Calculated properties

crystal & system & method & remark & IR intensity per cell with the field normal to the surface [km/mol] \\
\hline
Q³ α-cristobalite SiO$_{2}$(101) surface (4.9 SiOH nm⁻²) & band of the O-H stretch of weakly hydrogen-bonded OH bonded to Si (the higher in wavenumber of 2 such; one mode per cell) at the reacting site after the step Hf-O-H* + AlMe3 → Hf-O-AlMe2* + CH4 (earlier: HfCl4 binds at O-H and loses Cl as HCl, then H2O replaces the grafted group's Cl with OH, releasing HCl (three times)), 1.6 nm² surface cell & r2SCAN+rVV10 & not checked against measurements; the product may have lower forms & 14 \\